Computed values

wurtzite-structure AlN with 41.7% of its cation sites occupied by Sc, (0001)-oriented film at +3% biaxial strain, single Al28Sc20N48 special quasirandom structure, lowest unconstrained polarization-switching path found for 48 formula units
functional: r2SCAN+rVV10
saddle-point volume per cation site: 22.99 Å³
lattice parameter ratio c/a of the transition-state structure: 1.342
calculated E_gap (at the transition state): 1.99 eV